First-principles data

formula & symmetry & case & method & remark & result \\
\hline
In$_2$Al$_2$PSb$_3$ & R3m & -3% equibiaxial strain in (0001), other strain components zero & DFT (LDA) & - & D(E) averaged from about 0.2 eV below to about 0.2 eV above E$_F$ 0.077 states/eV per atom \\
ScTaO$_2$ & R3m & same cell size and shape as ScTaN$_2$ & OFR2 & - & D(E) averaged from about 0.2 eV below to about 0.2 eV above E$_F$ 0.512 states/eV per atom; avg. Fermi velocity v$_F$ 2.843 10⁵ m/s \\
HfMoNb$_2$Ge$_2$ & I4mm & - & r²SCAN+SOC & - & D(E) averaged from about 0.2 eV below to about 0.2 eV above E$_F$ 0.592 states/eV per atom \\
LaTeF & P63/mmc & - & DFT-PBEsol & doubtful & mean high-frequency relative permittivity 8.688; mean phonon thermal conductivity κ$_{ph}$ at a temperature of 300 K 5.204 W/(m K); phonon thermal conductivity κ$_{ph}$ in the plane normal to c at room temperature 4.716 W/(m K); lattice thermal conductivity κ$_L$ along c at room temperature 6.179 W/(m K); directionally averaged lattice thermal conductivity at room temperature without isotope scattering 5.336 W/(m K); zero-frequency electronic refractive index (directional average) 2.948 \\
wurtzite BP & P63mc & +1.5% biaxial strain in the (11-20) plane & DFT-HSE06 & - & lattice strain perpendicular to the (11$\bar{2}$0) planes -0.270 % \\
Zr$_4$N$_3$ & Cmmm & same cell size and shape as Ti$_4$N$_3$ & DFT-HSE06 & - & calculated E$_g$ 0.00 eV \\
CuSb2 & Pnnm & - & LDA (VWN) & - & D(E) averaged from about 0.2 eV below to about 0.2 eV above E$_F$ 0.477 states/eV per atom \\
Au$_2$CrO$_2$ & P$\bar{3}$m1 & - & DFT-r2SCAN & doubtful & D(E) averaged from about 0.2 eV below to about 0.2 eV above E$_F$ 0.362 states/eV per atom \\